Calculated properties

Q: What does DFT-r2SCAN give for LiHgPS4 (No. 82)?
A: The computed energy gap is 2.67 eV.

Task: estimate the DFT-r2SCAN result for Ca2Au3Si (Pmm2).
Answer: computed energy gap 0.00 eV

Q: What does DFT-HSE06 give for ScTi2VO6 (P1)?
A: The computed energy gap is 1.71 eV.

Q: What does GW (G0W0@r2SCAN) give for Ba2Si5N8 (Pmn21)?
A: The computed energy gap is 4.69 eV.
As measured, Ba2Si5N8 (Pmn21) has an optical gap of 3.98 eV (approximate).

Q: What does r2SCAN+rVV10 give for AtCl3 (No. 36)?
A: The computed energy gap is 1.56 eV.

Q: What does DFT-HSE06 give for Na3Np2HfS6 (No. 12)?
A: The computed energy gap is 0.00 eV.

Q: What does GW (G0W0@r2SCAN) give for hashemite (BaCrO4)?
A: The computed energy gap is 5.35 eV.
Measurements on BaCrO4 (Pnma) find a band gap of 2.6 eV.

Q: What does DFT-HSE06 give for Hg5TeSe4 (P3m1)?
A: The computed energy gap is 0.00 eV.

Q: What does DFT-HSE06 give for CuGeIrS4 (No. 74)?
A: The computed energy gap is 1.36 eV.

Task: estimate the DFT-HSE06 result for NaAlSe2 (I4/mcm).
Answer: computed energy gap 3.21 eV

Q: What does DFT-r2SCAN give for Li2YbTa2O7 (I4/mmm)?
A: The computed energy gap is 0.00 eV.

Task: estimate the DFT-HSE06 result for WFeSi (No. 216).
Answer: computed energy gap 0.59 eV

Q: What does DFT-r2SCAN give for TaRuCu2 (No. 139)?
A: The computed energy gap is 0.00 eV.

Q: What does DFT-HSE06 give for Cm3AsSe2 (No. 71)?
A: The computed energy gap is 0.00 eV.

Task: estimate the DFT-HSE06 result for RbK2AsBr6 (No. 146).
Answer: computed energy gap 3.93 eV

Q: What does r2SCAN+rVV10 give for AgBiMgTe3 (No. 11)?
A: The computed energy gap is 0.00 eV.

Q: What does DFT-HSE06 give for Mn(SO4)F (No. 2)?
A: The computed energy gap is 2.92 eV.

Task: estimate the DFT-HSE06 result for Li4CeSc3Se8 (No. 166).
Answer: computed energy gap 2.16 eV

Q: What does DFT-HSE06 give for Ga2GeTe4 (No. 82)?
A: The computed energy gap is 0.60 eV.

Q: What does DFT-r2SCAN give for LiEuB3S6 (No. 9)?
A: The computed energy gap is 0.77 eV.

Q: What does DFT-HSE06 give for Cs3Mo4O4(PO4)3 (P1)?
A: The computed energy gap is 1.42 eV.

Q: What does DFT-HSE06 give for Na2UPuS4 (P2/m)?
A: The computed energy gap is 0.50 eV.

Task: estimate the DFT-r2SCAN result for CaNbSbO6 (No. 163).
Answer: computed energy gap 3.36 eV

Q: What does DFT-r2SCAN give for La3RuGa3Ge2 (P-62m)?
A: The computed energy gap is 0.00 eV.

Task: estimate the DFT-HSE06 result for C5H6ClN3O3 (P21/c).
Answer: computed energy gap 3.69 eV

Q: What does DFT-HSE06 give for KNa2O(OH) (No. 107)?
A: The computed energy gap is 3.84 eV.

Q: What does DFT-HSE06 give for PrHBrCl (No. 160) (remark: 4f levels left out)?
A: The computed energy gap is 4.95 eV.

Task: estimate the r2SCAN+rVV10 result for NiSe (No. 166).
Answer: computed energy gap 0.00 eV

Task: estimate the DFT-HSE06 result for BaSrInNbO6 (No. 216).
Answer: computed energy gap 5.18 eV

Task: estimate the DFT-HSE06 result for CuSO4·5H2O (P-1).
Answer: computed energy gap 4.57 eV

Task: estimate the DFT-HSE06 result for Rb2PdBr4Cl2 (I4/mmm).
Answer: computed energy gap 1.22 eV

Task: estimate the DFT-r2SCAN result for Li2La3In4 (C2/m).
Answer: computed energy gap 0.00 eV